Calculated properties

Within optB88-vdW on rev-vdW-DF2 geometries, an ordered monolayer of the thiol C12H23F3S (R-SH → RS* + H*, R = 12,12,12-trifluorododecyl, H* on a surface anion) on bare (10-10) surface of AlN (coverage 4.32 molecules nm⁻², 2 per surface cell) (remark: this kind of calculation missed its lab check; such changes were mostly too negative) is found to have a change in work function on coating (the step in the vacuum level, with no band bending) of 1.41 eV. a lone W ad-atom directly on NiAl(110), with no layer in between was studied in transition-state theory on RPBE with r²SCAN+rVV10's prefactor (remark: the same calculation in r2SCAN+rVV10 missed its lab check on barriers), where its rate per path of hopping in the easiest direction (25 °C) equals 0.0017 s⁻¹, its rate per path of hopping in the easiest direction (100 °C) equals 2.1 s⁻¹, its rate per path of hopping in the easiest direction (250 °C) equals 7300 s⁻¹ and its rate per path of hopping in the easiest direction (400 °C) equals 670000 s⁻¹. The V$_{Hf}$-Ti$_{Hf}$ associate in HfSiO$_4$ (space group I4$_1$/amd) (charge -1, spin 1/2, about C1 symmetry, nucleus: Si with 4 O at 1.58 to 1.66 Å, 3.21 Å from the atom with the most spin) was studied in DD-PBE0 on HSE06 geometries (remark: this charge is never the stable one; the isotropic part lacks core polarization), where its isotropic ²⁹Si hyperfine coupling a equals 1.01 MHz and its axial ²⁹Si hyperfine coupling b (A∥ = a + 2b) equals -0.37 MHz. Within LAK on r²SCAN geometries, a Ga atom (bonded to 5 O; 3.88 Å from the defect) at interstitial H (charge +1; as a hydroxyl; nearest metals Zn at 2.5 Å, In at 2.7 Å, In at 2.8 Å, In at 2.8 Å and In at 3.4 Å) in non-crystalline In–Ga–Zn oxide with [In]:[Ga]:[Zn] = 10:1:1 (remark: such values missed their lab check; a learned potential made the glass) is found to have a quadrupole coupling C_Q of ⁷¹Ga of 24.3 MHz. Within HISS, Ga_Al near the Al$_2$O$_3$/Al$_{0.25}$Ga$_{0.75}$N(0001) interface (a-Al$_2$O$_3$/Al$_{0.25}$Ga$_{0.75}$N(000-1) N-face, interface 2, 1.2 Å into the a-Al$_2$O$_3$, site bonded to 1 N and 4 O) (remark: one site in one model; the same calculation in HSE06 missed its lab check) is found to have a transition level above valence band of Al0.25Ga0.75N (+1/0) of 0.81 eV. Within r²SCAN, Ti on one Ru site paired with Cl displaced from the center of a second, vacant Ru site in Ru (space group P6$_3$/mmc) (cell with 96 lattice sites, actual separation 3.71 Å, nominal site separation 4.27 Å, 3 bridging host atoms, Cl 3-fold coordinated to Ru) (remark: this method missed its lab check on indium's pairs in Cu and Ag; may include binding to the vacancy beside Cl) is found to have a binding energy (positive if they attract) of -0.031 eV. Within PBEsol, a single Sb adatom on bare GaN(10-10) (remark: the same calculation in r2SCAN+rVV10 missed its lab check on barriers) is found to have a hopping diffusion barrier in the easiest direction of 0.737 eV and a hopping diffusion barrier in the second easiest direction of 1.593 eV. The reaction Al-O + HF → Al-F + H-O of one molecule with one Al-O bond in non-crystalline MgAl$_2$O$_4$ (one reaction site chosen for a low transition state: 1.76 Å bond, attacked Al 4-fold coordinated by O, leaving O linked to 2 Al and 1 Mg, making angles of 109° and 151° with the bond) was studied in transition-state theory on r²SCAN+rVV10 (remark: not checked against measurements; a learned potential made the glass; other bonds change too; may be several orders of magnitude too high; the search is unsure in glasses with a metal; includes the molecule's move from another atom, where it may react more easily; rough, as the saddle's unstable mode wasn't resolved; the attacked bond doesn't fully break; a higher saddle may lie on the way; no tunnelling or back reaction), where its log10 of the rate constant in s⁻¹ (once the molecule is beside the bond, 25 °C) equals 10.6. Within RPBE-D3//r²SCAN+rVV10, OH adsorbed on hydroxylated tetragonal SrTiO3(001), SrO-ended, with 3.3 OH that bridge two Sr and 3.3 lattice OH per nm² (coverage 0.83 per nm², intact) (remark: not checked against measurements; the real surface's reconstruction is left out; the surface is metastable, as it has a lower form) is found to have an adsorption energy (negative if bound) of -1.45 eV. An O atom (neighbours In at 2.12 Å (which has 5 O), In at 2.19 Å (6 O), In at 2.20 Å (6 O), In at 2.24 Å (6 O)) in non-crystalline In–Ga–Zn oxide with [In]:[Ga]:[Zn] = 2:1:1 (undefected host, quenched structure no. 8, broadening width 1 eV, energies corrected to reproduce the experimental peak in ZnO) was studied in r²SCAN with half a core hole (remark: such values missed their lab check; a learned potential made the glass), where its onset of the O K-edge absorption (where the cross-section reaches 0.25 Mb) equals 531.89 eV, its centroid of the O K-edge absorption (over 528 to 548 eV) equals 538.24 eV, its peak energy of the O K-edge absorption (1st of 3 peaks) equals 533.6 eV, its peak energy of the O K-edge absorption (2nd of 3 peaks) equals 537.5 eV and its peak energy of the O K-edge absorption (3rd of 3 peaks) equals 541.7 eV. amorphous Ti$_{35}$Al$_{15}$N$_{50}$ with one Ti atom replaced by Ta (mean of the per-site values) was studied in RPBE on r²SCAN geometries (remark: not checked against measurements; a learned potential made the glass; other atoms move most in some hops; some hops don't start from their lowest state; sites were chosen for an easy hop of the host's atom), where its barrier to hop into a neighbouring Ti vacancy equals 0.56 eV and its activation energy of the vacancy hop relative to Ti's own (barrier difference less binding) equals 0.01 eV. An O atom (bonded to 3 Ga at 1.83 to 1.95 Å) in amorphous gallium-zinc oxide (2:1 Ga:Zn) (defect-free, melt-quenched sample 6) was studied in HSE06 on r²SCAN geometries (remark: such values missed their lab check; a learned potential made the glass), where its quadrupole coupling C_Q of ¹⁷O equals 6.05 MHz. Within r²SCAN, the 102 O atoms in non-crystalline In–Ga–Zn oxide with [In]:[Ga]:[Zn] = 4:1:1 (defect-free, melt-quenched sample 6) (remark: such values missed their lab check; a learned potential made the glass) is found to have a mean size of the quadrupole coupling C_Q of ¹⁷O (over all) of 3.29 MHz, a mean size of the quadrupole coupling C_Q of ¹⁷O (over the 39 bonded to 3 metals) of 4.58 MHz, a mean size of the quadrupole coupling C_Q of ¹⁷O (over the 60 bonded to 4 metals) of 2.52 MHz and a mean size of the quadrupole coupling C_Q of ¹⁷O (over the 3 bonded to 5 metals) of 1.94 MHz. Ga on Al's site next to N on O's site in θ-Al2O3 (space group C2/m) (charge 0, spin 1/2, on the Al site with 4 O at a mean 1.77 Å and the O site with 3 Al at a mean 1.79 Å, about C1 symmetry, nucleus: O with 3 Al at 1.76 to 1.88 Å, 2.9 Å from the atom with the most spin) was studied in HSE06, where its net p spin on the atom (in its PAW sphere) equals 0.017 electrons. Within LAK on r²SCAN geometries, an O atom (bonded to 4 Zn; 3.25 Å from the defect) at an O vacancy (charge 0; the missing O was bonded to 4 Zn; nearest metals Zn at 1.7 Å, Zn at 1.8 Å, Zn at 2.0 Å, Zn at 3.1 Å and Zn at 3.3 Å) in amorphous gallium-zinc oxide (1:2 Ga:Zn) (remark: such values missed their lab check; a learned potential made the glass) is found to have a quadrupole coupling C_Q of ¹⁷O of -1.33 MHz. *PF$_2$O → *PF$_2$ + *O over Rh(100) was studied in harmonic transition-state theory on r²SCAN+rVV10//rev-vdW-DF2 (remark: the same calculation in rev-vdW-DF2 missed its lab check on barriers), where its log10 of the forward rate constant in s⁻¹ (200 °C) equals -1.8, its log10 of the forward rate constant in s⁻¹ (300 °C) equals 0.8, its log10 of the forward rate constant in s⁻¹ (400 °C) equals 2.6 and its log10 of the backward rate constant in s⁻¹ (300 °C, per site at unit coverages) equals 3.0.